{"compound": "Ta3P4", "space_group": "Immm", "method": "MS-PBEl", "energy of formation [eV per atom]": -0.60}